{"formula": "Mn2Cl2BrI", "sg": "R3m", "case": "+1% uniaxial strain along [0001], other dimensions held", "xc": "rev-vdW-DF2", "direction-averaged hole mass m_h (harmonic mean) [m₀]": 0.665, "max. atomic spin moment m_s [μ_B]": 4.431, "elastic strain energy [meV/atom]": 0.050, "uniaxial stress (+ tensile, − compressive) [GPa]": 0.229}
{"formula": "LiSeAsS", "sg": "Cm, no. 8", "case": "-1% equibiaxial strain in (100)", "xc": "PBEsol", "calculated band gap E_g [eV]": 0.4}
{"formula": "Cd3HgS3Te", "sg": "P3m1, no. 156", "case": "under 4 GPa", "xc": "PET-OMat-S+D3(BJ) (machine-learned potential)", "volume [Å3/atom]": 26}
{"formula": "RuCu3Al6", "sg": "P3m1", "xc": "HSE06", "volume [Å3/atom]": 15}
{"formula": "Ge2SeTe", "sg": "Cm", "case": "+3% biaxial strain in the (001) plane", "xc": "HSE06", "maximum first-shell bond length around selenium [angstrom]": 3.312, "lattice strain Δd/d_0 of the (001) planes [%]": -2.308}
{"formula": "Rb2AgLaCl6", "sg": "Fm-3m, no. 225", "case": "-1.5% equibiaxial strain in (110)", "xc": "HSE06@PBE", "calculated minimum direct band gap [eV]": 5.505}
{"formula": "CaPdF5", "sg": "Immm", "xc": "PBEsol", "volume [Å3/atom]": 15}
{"formula": "CsVN2", "sg": "Fd-3m, no. 227", "case": "under uniaxial strain of +0.5% in the [110] direction", "xc": "PBEsol", "elastic strain energy [meV/atom]": 0.152, "uniaxial stress (+ tensile, − compressive) [GPa]": 0.623}